First-principles data

Calculations on F substituting for O in IrO2 (space group Pa-3) (1 in 16) with LDA (remark: doubtful: it includes the strain energy of another functional's geometry) yield a ΔE$_{sub}$ of 0.55 eV.
With r2SCAN+SOC, we obtain for a Cu$_{Zn}$ center in CaMgYZn (space group No. 216) (site fraction 1/8) a ΔE$_{sub}$ of 0.68 eV.
With MACE-MPA-0 (machine-learned potential), we obtain for a Ge$_{Si}$ center in PtNiSi (space group No. 129) (site fraction 1/8) a ΔE$_{sub}$ of 0.79 eV.
Calculations on a Ca$_{Sr}$ center (site 2 of 2) in α-SrSiO$_3$ (space group No. 15) (site fraction 1/6) with PBEsol yield a ΔE$_{sub}$ of 0.17 eV.
Calculations on Si substituting for In in CaZnIn (space group Pnma) (1 in 8) with PBEsol yield a ΔE$_{sub}$ of 0.07 eV.
Calculations on an I$_{Se}$ center in Zr$_3$S$_5$Se (space group No. 1) (site fraction 1/4) with r2SCAN+D3(BJ) (remark: doubtful) yield a ΔE$_{sub}$ of 0.25 eV.
With LDA, we obtain for a Sb$_{Mg}$ center (next to 3 Se and 1 Te) in Mg$_2$Cd$_4$Se$_3$Te$_3$ (space group No. 8) (site fraction 1/6) (remark: doubtful: it includes the strain energy of another functional's geometry) a ΔE$_{sub}$ of 3.43 eV.
With PBEsol, we obtain for an In$_{Sn}$ center in ZnSnAsSb (space group No. 9) (site fraction 1/8) a ΔE$_{sub}$ of 0.11 eV.
Calculations on a Ta$_{Ti}$ center (site 2 of 3) in Ti$_{10}$Ge$_7$ (space group No. 162) (site fraction 1/20) with MACE-MPA-0 (machine-learned potential) yield a ΔE$_{sub}$ of 0.56 eV.
Calculations on Nb substituting for Mo (6-fold site) in Mo3C2Si (space group P63/mmc) (1 in 24) with PBEsol yield a ΔE$_{sub}$ of -1.56 eV.
With HSE06+D3(BJ), we obtain for an As$_{S}$ center (site 1 of 4) in Bi$_5$SbS$_4$Te$_5$ (space group No. 156) (site fraction 1/12) a ΔE$_{sub}$ of 1.20 eV.
With rVV10, we obtain for an In$_{Sn}$ center in Pb$_3$SnSe$_2$Te$_2$ (space group No. 99) (site fraction 1/4) a ΔE$_{sub}$ of 0.22 eV.
Calculations on lutetium substituting for tin (Lu_Sn) in Cu2HgSnTe4 (space group #121) (1 out of 4) with PET-MAD-S 1.6+D3(BJ) (machine-learned potential) yield a ΔE$_{sub}$ of -1.99 eV.
Calculations on a Co$_{Ni}$ center in YNi$_4$Zn$_8$ (space group No. 12) (site fraction 1/8) with SevenNet-0 (machine-learned potential) yield a ΔE$_{sub}$ of 0.51 eV.
Calculations on an O$_{N}$ center (next to 2 Fe) in Ac$_2$FeN$_3$ (space group No. 71) (site fraction 1/18) with PBEsol yield a ΔE$_{sub}$ of -3.17 eV.
Calculations on Ga substituting for Mn in Ag2MnI4 (space group P-42m) (1 in 4) with MACE-MPA-0 (machine-learned potential) (remark: doubtful: it includes the strain energy of another functional's geometry) yield a ΔE$_{sub}$ of 0.41 eV.